Measurements on unstrained LaAlO3 (perovskite, R-3c) find a band gap of 5.6 eV. According to DFT (PBE), cubic LaAlO3 in Pm-3m (+1.2% biaxial strain in the (111) plane) has a calculated lowest direct bandgap of 3.539 eV.
At the revPBE level, trigonal Pt-Cu compound PtCu2 in P-3m1 ((0001) biaxial strain, ε = +0.5%) shows a calculated energy gap of 0.00 eV.